## amorphous In-Ga-Zn oxide (In:Ga:Zn = 1:4:1), O atom (of a hydroxyl; neighbours Ga at 2.01 Å (which has 5 O), Ga at 2.11 Å (6 O), In at 2.25 Å (5 O); H at 0.991 Å; 0.99 Å from the defect) at an O vacancy holding two H (charge +2; as one H on metal and a hydroxyl; the missing O was bonded to 3 Ga; nearest metals Ga at 1.8 Å, Ga at 2.4 Å, Ga at 2.8 Å, Ga at 2.9 Å and Ga at 3.1 Å)
HSE06 ΔSCF on r²SCAN geometries results
remark: a learned potential made the glass; without the cell's charged background, about 0.2 eV higher per unit of positive charge
ΔEB(O 1s) with respect to the pristine-film O average: 1.37 eV

## amorphous HfO2 on single-layer MoS2, O atom (bonded to 1 H at 0.97 Å and 1 Hf at 1.93 Å with an angle of 124°; 1.4 Å into the amorphous HfO2 from the interface) in a stack
r²SCAN ΔSCF on HSE06+D3(BJ) geometries results
remark: atoms' shifts narrowly missed their lab check; one small model of the interface
O 1s binding energy shift relative to the average inside the amorphous HfO2: 0.14 eV

## amorphous form of InGaZnO4, O atom (neighbours Zn at 1.93 Å (which has 4 O), Zn at 1.97 Å (4 O), Zn at 2.10 Å (4 O), In at 2.10 Å (5 O); 2.32 Å from the defect) at an O vacancy holding one H (charge -1; as H on metal; the missing O was bonded to 1 Ga and 3 Zn; nearest metals Zn at 1.8 Å, Zn at 1.9 Å, Zn at 2.0 Å, Ga at 3.0 Å and In at 3.3 Å)
r²SCAN ΔSCF results
remark: not checked against measurements; a learned potential made the glass; it may ionize in a larger cell; metals trap two of the electrons, and in HSE06 such forms are almost never as stable as charge +1; without the cell's charged background, about 0.2 eV higher per unit of positive charge
ΔEB(O 1s) with respect to the pristine-film O average: -0.79 eV

## low quartz (silica), Ge_{Si}–As_{Si} center, charge -1, atom: O with 1 Ge at 1.72 Å and 1 As at 1.82 Å, 1.7 Å from the defect
r²SCAN ΔSCF results
remark: such values missed their lab check
O 1s core-level binding energy shift from the defect-free crystal: -2.05 eV
initial-state component of the oxygen 1s XPS chemical shift, referenced to the defect-free host: -0.99 eV
ΔEB(O 1s) due to final-state effects (vs. the pristine host): -1.06 eV

## amorphous In-Ga oxide (In:Ga = 1:5), O atom (neighbours Ga at 1.90 Å (which has 5 O), In at 2.12 Å (5 O), In at 2.13 Å (6 O); 2.76 Å from the defect) at an O vacancy holding one H (charge +1; as H on metal; the missing O was bonded to 1 In and 2 Ga; nearest metals Ga at 1.8 Å, In at 2.2 Å, Ga at 2.3 Å, Ga at 3.4 Å and Ga at 3.7 Å)
LAK ΔSCF on r²SCAN geometries results
remark: not checked against measurements; a learned potential made the glass; without the cell's charged background, about 0.2 eV higher per unit of positive charge
ΔEB(O 1s) with respect to the pristine-film O average: -0.51 eV

## amorphous HfO2 on amorphous InGa3Zn2O8, O atom (bonded to 2 Ga at 1.81 to 1.88 Å and 1 Zn at 1.93 Å; 3.2 Å from the defect's centre; 5.6 Å into the amorphous InGa3Zn2O8 from the interface) at an O vacancy with added N (charge -1; 6.2 Å into the amorphous InGa3Zn2O8 from the interface) in a stack
HSE06 ΔSCF results
remark: atoms' shifts narrowly missed their lab check; one small model of the interface; includes a wider rearrangement of the stack
oxygen 1s binding energy minus its average over the interior of the amorphous InGa3Zn2O8 lacking the defect: -0.39 eV

## model structure 4 for the SiO2-on-Si(001) system, O atom (bonded to 1 Si at 1.53 Å; 0.0 Å from the defect's centre; 7.5 Å into the amorphous SiO2 from the interface) at an O dangling bond (backed by one Si) (charge -1; 7.5 Å into the amorphous SiO2 from the interface) in a stack
PBEsol ΔSCF on HSE06 geometries results
remark: atoms' shifts narrowly missed their lab check; one small model of the interface
defect-induced shift in the O 1s binding energy of the same atom: -5.20 eV
O 1s core-level shift in the initial-state approximation, with respect to the same atom in the absence of the defect: -4.25 eV
final-state component of the O 1s CLS vs. the same atom in the defect-free cell: -0.95 eV

## amorphous HfO2/amorphous InGaZnO4 heterostructure, O atom (bonded to 3 Hf at 1.97 to 2.26 Å; 5.7 Å into the amorphous HfO2 from the interface) in a stack
PBEsol ΔSCF on HSE06 geometries results
remark: atoms' shifts narrowly missed their lab check; one small model of the interface; the band offset between the layers probably has the wrong sign
O 1s binding energy shift relative to the average inside the amorphous InGaZnO4: -0.92 eV
ΔEB(O 1s, initial state) relative to the amorphous InGaZnO4 interior mean: -1.00 eV
O 1s final-state shift vs. the mean BE inside the a-InGaZnO4 layer: 0.08 eV

## alpha-alumina, H_{i}–La_{Al} center, charge -1, atom: O with 3 Al at 1.74 to 1.91 Å, 1 La at 2.16 Å and 1 O at 2.27 Å, 2.0 Å from the defect
r²SCAN ΔSCF results
remark: such values missed their lab check
O 1s core-level binding energy shift from the defect-free crystal: -1.29 eV
initial-state component of the oxygen 1s XPS chemical shift, referenced to the defect-free host: -1.20 eV
ΔEB(O 1s) due to final-state effects (vs. the pristine host): -0.09 eV

## amorphous Ga2O3, O atom (neighbours Ga at 1.90 Å (which has 5 O), Ga at 1.97 Å (3 O), Ga at 2.17 Å (5 O); 3.02 Å from the defect) at interstitial H (charge -1; as H on metal; nearest metals Ga at 1.5 Å, Ga at 2.3 Å, Ga at 3.0 Å, Ga at 3.4 Å and Ga at 3.5 Å)
r²SCAN ΔSCF results
remark: not checked against measurements; a learned potential made the glass; usually not the lowest form at this charge; includes a lasting rearrangement of the glass; without the cell's charged background, about 0.2 eV higher per unit of positive charge
ΔEB(O 1s) with respect to the pristine-film O average: -0.32 eV

## m-HfO2(001) between two TaN(001) contacts, O atom (bonded to 3 Hf at 1.96 to 2.22 Å; 3.6 Å into the monoclinic HfO2(001) from the electrode's outer plane) in a stack
PBEsol ΔSCF on r²SCAN geometries results
remark: atoms' shifts narrowly missed their lab check; one small model of the interface; the stack has a lower, rebuilt form; the shift's zero is unsure by a few tenths of an eV
oxygen 1s binding energy minus its average over the monoclinic HfO2(001) region 3 to 5.5 Å away from the metal: 0.28 eV
initial-state component of the O 1s binding-energy shift, referenced to the average peak position in m-HfO2(001) between 3 and 5.5 Å from the metal: 0.29 eV
screening part of the O 1s CLS vs. the mean line in m-HfO2(001) at 3–5.5 Å from the metal: -0.01 eV

## a-InGaZnO (In:Ga:Zn = 10:1:1), random atom, defect-free
r²SCAN ΔSCF results
remark: not checked against measurements; a learned potential made the glass
average O 1s BE shift for the 5 sites with 3 In and 1 Ga nearest neighbors (vs. the O mean in the defect-free film): 0.16 eV
average O 1s BE shift for the 4 sites with 3 In and 1 Zn nearest neighbors (vs. the O mean in the defect-free film): 0.27 eV
ΔEB(O 1s) relative to the O average in the defect-free film (mean of the 8 sites coordinated to 4 In): -0.01 eV
Zn 2p core-level shift (CLS) averaged over 8 sites and referenced to the mean Zn binding energy in the defect-free film: 0.01 eV
Zn 2p chemical shift with respect to the average Zn 2p binding energy in the defect-free film, lowest of 8 sites: -0.22 eV
maximum ΔEB(Zn 2p) over 8 sites, referenced to the mean for Zn in the defect-free film: 0.42 eV

## monoclinic zirconia, H_{i}–Vac_{O} center, charge -1, on the O site with 4 Zr at 2.15 to 2.27 Å, atom: O with 4 Zr at 2.12 to 2.29 Å, 2.3 Å from the defect
HSE06 ΔSCF on r²SCAN geometries results
remark: such values missed their lab check
O 1s core-level shift relative to the same site in the perfect crystal: -0.46 eV
O 1s XPS chemical shift vs. the mean of all oxygen sites in the defect-free crystal: -0.21 eV

## amorphous oxide of In and Zn in the atomic ratio 2:1, O atom (neighbours Zn at 1.97 Å (which has 4 O), In at 2.20 Å (5 O), In at 2.27 Å (7 O), In at 2.37 Å (6 O); 2.76 Å from the defect) at an O vacancy (charge +2; the missing O was bonded to 3 In; nearest metals In at 2.1 Å, In at 2.6 Å, In at 3.4 Å, In at 3.5 Å and In at 3.5 Å)
HSE06 ΔSCF on r²SCAN geometries results
remark: not checked against measurements; a learned potential made the glass; without the cell's charged background, about 0.2 eV higher per unit of positive charge
ΔEB(O 1s) with respect to the pristine-film O average: 0.11 eV

## amorphous oxide of In and Zn in the atomic ratio 5:1, O atom (neighbours In at 2.17 Å (which has 6 O), In at 2.19 Å (5 O), In at 2.25 Å (5 O), In at 2.41 Å (6 O); 1.79 Å from the defect) at an O vacancy (charge +2; the missing O was bonded to 4 In; nearest metals In at 2.1 Å, In at 2.2 Å, In at 2.3 Å, In at 2.3 Å and In at 3.4 Å)
r²SCAN ΔSCF results
remark: not checked against measurements; a learned potential made the glass; includes a lasting rearrangement of the glass; without the cell's charged background, about 0.2 eV higher per unit of positive charge
ΔEB(O 1s) with respect to the pristine-film O average: 0.42 eV

## o-HfO2(100)/a-SiO2 heterostructure, O atom (bonded to 3 Hf at 2.03 to 2.16 Å; 5.7 Å into the orthorhombic HfO2 from the interface) in a stack
r²SCAN ΔSCF on HSE06 geometries results
remark: atoms' shifts narrowly missed their lab check; one small model of the interface
O 1s BE shift (vs. mean line inside orthorhombic HfO2): -0.21 eV

## ZnO (zinc oxide), Vac_{Zn}–Si_{Zn} center, charge 0, atom: O with 1 Si at 1.67 Å and 3 Zn at 2.10 to 2.19 Å, 1.7 Å from the defect
HSE06 ΔSCF on r²SCAN geometries results
remark: such values missed their lab check
O 1s core-level binding energy shift from the defect-free crystal: 1.44 eV

## monoclinic HfO2(010) between TiN(001) electrodes with 7.5 more O per nm², O atom (bonded to 1 Ti at 1.95 Å and 2 Hf at 2.13 to 2.17 Å; 1.6 Å from the defect's centre; 1.9 Å into the monoclinic HfO2(010) from the electrode's outer plane) at an O vacancy (2.1 Å into the monoclinic HfO2(010) from the electrode's outer plane) in a stack
r²SCAN ΔSCF results
remark: atoms' shifts narrowly missed their lab check; one small model of the interface; includes a wider rearrangement of the stack
defect-induced shift in the O 1s binding energy of the same atom: 0.36 eV

## amorphous In-Ga-Zn oxide (In:Ga:Zn = 3:1:2), O atom (neighbours In at 2.10 Å (which has 6 O), In at 2.14 Å (6 O), In at 2.18 Å (6 O); 3.24 Å from the defect) at interstitial H (charge -1; as H on metal; nearest metals In at 1.8 Å, Zn at 1.8 Å, In at 2.8 Å, Zn at 2.8 Å and Zn at 3.0 Å)
r²SCAN ΔSCF results
remark: not checked against measurements; a learned potential made the glass; usually not the lowest form at this charge; includes a lasting rearrangement of the glass; without the cell's charged background, about 0.2 eV higher per unit of positive charge
ΔEB(O 1s) with respect to the pristine-film O average: -0.77 eV

## Si (silicon), O_{i}–S_{Si} center, charge 0, atom: O with 2 Si at 1.65 to 1.70 Å, part of the defect
PBEsol ΔSCF on r²SCAN geometries results
remark: such values missed their lab check; one k-point can split like atoms by about 0.3 eV
O 1s binding energy minus that of interstitial oxygen in charge state 0: -0.17 eV

## a-InGaZnO (In:Ga:Zn = 1:1:4), O atom (neighbours Ga at 1.90 Å (which has 4 O), Zn at 2.02 Å (5 O), Zn at 2.07 Å (4 O), Zn at 2.10 Å (5 O); 3.96 Å from the defect) at an O vacancy (charge 0; the missing O was bonded to 1 In, 1 Ga and 1 Zn; nearest metals Ga at 1.4 Å, Zn at 1.5 Å, In at 2.8 Å, Ga at 3.3 Å and Zn at 3.5 Å)
HSE06 ΔSCF on r²SCAN geometries results
remark: not checked against measurements; a learned potential made the glass
ΔEB(O 1s) with respect to the pristine-film O average: -0.25 eV

## sinoite (disilicon dinitride oxide), Vac_{Si}–O_{N} center, charge +1, atom: O with 2 Si at 1.63 to 1.65 Å, part of the defect
PBEsol ΔSCF on r²SCAN geometries results
remark: such values missed their lab check
O 1s core-level binding energy shift from the defect-free crystal: 0.82 eV

## amorphous form of In2O3, O atom (neighbours In at 2.08 Å (which has 6 O), In at 2.13 Å (6 O), In at 2.27 Å (5 O), In at 2.29 Å (6 O)), defect-free, quenched sample 4
LAK ΔSCF on r²SCAN geometries results
remark: not checked against measurements; a learned potential made the glass
ΔEB(O 1s) with respect to the pristine-film O average: 0.17 eV

## a-InGaZnO (In:Ga:Zn = 2:1:1), O atom (neighbours Ga at 1.92 Å (which has 5 O), In at 2.05 Å (5 O), In at 2.16 Å (6 O); 2.69 Å from the defect) at interstitial H (charge -1; as H on metal; nearest metals Zn at 1.5 Å, Ga at 2.1 Å, In at 2.6 Å, In at 3.2 Å and Ga at 3.5 Å)
HSE06 ΔSCF on r²SCAN geometries results
remark: not checked against measurements; a learned potential made the glass; usually not the lowest form at this charge; without the cell's charged background, about 0.2 eV higher per unit of positive charge
ΔEB(O 1s) with respect to the pristine-film O average: -0.38 eV

## hydroxylated monoclinic HfO2(-111), with 2.3 terminal OH and 2.3 bridging OH per nm², O atom (bonded to Ru; one of 2 alike) of intact adsorbed RuO4, coverage 0.76 per nm²
r²SCAN ΔSCF on r²SCAN+rVV10 geometries results
remark: not checked against measurements; less sure, as electrons probably drifted into a level that the hole pulls down
O 1s binding energy shift relative to O bonded to Ru in gas-phase RuO4: -3.16 eV
screening contribution to the O 1s binding energy shift with respect to O bound to Ru in gaseous RuO4: -2.46 eV

## amorphous In-Ga-Zn oxide (In:Ga:Zn = 2:2:1), O atom (neighbours Ga at 1.92 Å (which has 4 O), In at 2.15 Å (6 O), In at 2.36 Å (6 O), In at 2.39 Å (6 O); 2.35 Å from the defect) at interstitial H (charge -1; as H on metal; nearest metals Ga at 1.5 Å, Ga at 2.5 Å, In at 2.6 Å, In at 3.0 Å and In at 3.1 Å)
r²SCAN ΔSCF results
remark: not checked against measurements; a learned potential made the glass; usually not the lowest form at this charge; includes a lasting rearrangement of the glass; without the cell's charged background, about 0.2 eV higher per unit of positive charge
ΔEB(O 1s) with respect to the pristine-film O average: -0.23 eV

## a-InGaZnO (In:Ga:Zn = 1:2:1), O atom (neighbours Ga at 1.83 Å (which has 4 O), Zn at 1.95 Å (4 O), Zn at 1.97 Å (4 O); 2.98 Å from the defect) at an O vacancy holding one H (charge -1; as H on metal; the missing O was bonded to 1 In, 1 Ga and 1 Zn; nearest metals Ga at 1.7 Å, In at 2.1 Å, Zn at 2.5 Å, Ga at 2.9 Å and Ga at 3.1 Å)
LAK ΔSCF on r²SCAN geometries results
remark: not checked against measurements; a learned potential made the glass; it may ionize in a larger cell; metals trap two of the electrons, and in HSE06 such forms are almost never as stable as charge +1; without the cell's charged background, about 0.2 eV higher per unit of positive charge
ΔEB(O 1s) with respect to the pristine-film O average: 0.08 eV

## amorphous In-Ga-Zn oxide (In:Ga:Zn = 1:3:2), O atom (neighbours Ga at 1.84 Å (which has 4 O), Ga at 1.86 Å (4 O), Zn at 1.99 Å (4 O); 2.53 Å from the defect) at an O vacancy holding one H (charge -1; as H on metal; the missing O was bonded to 3 Ga and 1 Zn; nearest metals Ga at 2.0 Å, Ga at 2.2 Å, Ga at 2.4 Å, Zn at 2.4 Å and Ga at 3.0 Å)
r²SCAN ΔSCF results
remark: not checked against measurements; a learned potential made the glass; it may ionize in a larger cell; metals trap two of the electrons, and in HSE06 such forms are almost never as stable as charge +1; includes a lasting rearrangement of the glass; without the cell's charged background, about 0.2 eV higher per unit of positive charge
ΔEB(O 1s) with respect to the pristine-film O average: 0.42 eV